DFT results

| Compound | System | Theory | Remark | Final-state (screening) contribution to the N 1s binding energy shift from the substrate line [eV] |
|---|---|---|---|---|
| AlN(0001) with NH3 adsorbed on a quarter of the first-layer Al atoms and NH2 on all the others | surface N atom (bonded to 2 H, and to C of the adsorbate; accepting an H bond from N, donating an H bond to N; 1.8 Å above the adsorbate-free surface's top heavy atom) beside reacted CO2 (turned into CH2NO2 (with NH2 from the slab, on Al)), surface concentration Γ = 1.00 nm⁻² | r²SCAN ΔSCF on r²SCAN+rVV10 geometries | its lab check passed, but had no case like this; the slab has an unscreened polarization field; other products may be lower | 1.32 |